{"formula": "gas-phase reaction MoO2(acac)2 → MoO(acac)2 + O", "case": "acac: acetylacetonate", "xc": "optB88-vdW//PBE0-D3(BJ)", "remark": "not checked against measurements; a ground state's spin is unsure", "heat of reaction, ΔH, at 298 K [kJ/mol]": 609.4}
{"formula": "adsorbed Ta monomer on the clean (001) surface of beta-Mo₂N", "case": "no chemical reaction with the support", "xc": "PBEsol", "remark": "the same calculation in r2SCAN+rVV10 missed its lab check", "adatom binding energy Eb, free-atom reference (positive = bound) [eV]": 7.07}
{"formula": "a Si dangling bond (backed by three C) near the interface of SiO2 on the polar faces of 4H-SiC (model 3)", "case": "0.6 Å into the 4H-SiC from interface 1, the Si face, (0001), of 4H-SiC against SiO2, total charge +1, reaction: Si-H + H on an anion → bare Si + H2", "xc": "r2SCAN + harmonic transition-state theory", "remark": "one path at one site in one model; only H's modes are counted; no tunnelling; the same calculation in HSE06 missed its lab check", "kr,H/kr,D at 125 °C": 2.1, "kr,H/kr,D at 400 °C": 2.0}
{"formula": "NH₂O⁻ attack on a Si(OH)F₂-OSiH₃ cluster representing SiO₂ with Si–O bond rupture in aqueous medium", "case": "explicit solvation by 3 further H2O, 1 mol dm⁻³ etchant, by an associative mechanism", "xc": "LC-ωPBE-D3(BJ)/SMD//B3LYP-D4", "remark": "this method missed its lab check", "relative free energy of the product complex (PC) at 25 °C, with the sum of the isolated reactants set to zero [kJ/mol]": -36.5}
{"formula": "the gas-phase reaction Cr(CO)5(NH3) → Cr(CO)4(NH3) + CO", "xc": "a collision-limit estimate on CCSD(T)//PBE0-D3(BJ)", "remark": "not checked against measurements; the program warned about an electronic state", "log10 k∞ (s⁻¹), upper bound, 200 °C": 2.9, "log10 k∞ (s⁻¹), upper bound, 300 °C": 5.7, "log10 k∞ (s⁻¹), upper bound, 400 °C": 7.6}
{"formula": "α-quartz silicon(IV) oxide", "sg": "P3₂21", "case": "C_{Si}-V_{Si}, charge -4, C1 symmetry, atom: the defect's C, with 3 O as neighbours", "xc": "r2SCAN", "remark": "the structure may be metastable in r2SCAN", "single-atom spring constant k_max along the stiffest direction with all other atoms clamped [eV/Å²]": 94.9, "second-largest eigenvalue of the single-atom Hessian (all other atoms frozen) [eV/Å²]": 50.5, "on-site force constant along the softest direction (all other atoms fixed) [eV/Å²]": 17.6}
{"formula": "Pca21-phase HfO₂ in which Zr fills adjacent cation planes normal to a in turn, on 75% of the cation sites", "case": "uniform P → −P switching, O through the cation planes via Pbcm, unstressed Zr₂₄Hf₈O₆₄ cell", "xc": "r2SCAN+rVV10", "volume per cation at the transition state [Å³]": 32.83, "computed VBM–CBM gap (at the transition state) [eV]": 4.56}
{"formula": "amorphous Ga2O3", "case": "O atom (bonded to 3 Ga; 2.89 Å from the defect) at an O vacancy holding two H (charge +2; as one H on metal and a hydroxyl; the missing O was bonded to 3 Ga; nearest metals Ga at 1.8 Å, Ga at 1.9 Å, Ga at 2.2 Å, Ga at 2.8 Å and Ga at 2.9 Å)", "xc": "LAK on r2SCAN geometries", "remark": "such values missed their lab check; a learned potential made the glass", "C_Q (e²qQ/h) of ¹⁷O [MHz]": 5.14}